Computed values

monoclinic Y3Sc3AsS5 in No. 8 / v2-sregTM / density of states within about 0.4 eV of the Fermi level 0.464 states/eV per atom
rhombohedral Lu6TaO12 in No. 148 / SG4 / density of states within about 0.4 eV of the Fermi level 0.494 states/eV per atom
orthorhombic WRu6Ti5 in No. 65 / GGA-PBEsol / density of states within about 0.4 eV of the Fermi level 0.759 states/eV per atom
orthorhombic Mg2VSb3 in No. 63 / GGA-PBEsol / density of states within about 0.4 eV of the Fermi level 0.598 states/eV per atom
tetragonal CoRh6Pt in No. 123 / HISS / density of states within about 0.4 eV of the Fermi level 0.631 states/eV per atom / spin polarisation near the Fermi level -6.73 % / largest spin moment on one atom 2.612 μB
orthorhombic HfCoSi in No. 62 / vdW-DF-cx / density of states within about 0.4 eV of the Fermi level 0.673 states/eV per atom
cubic Cu3IrIn8 in No. 221, 1.5 GPa / GGA-PBEsol (remark: doubtful) / density of states within about 0.4 eV of the Fermi level 0.405 states/eV per atom
PdPt3Si4 in P-1 / HSE / density of states within about 0.4 eV of the Fermi level 0.197 states/eV per atom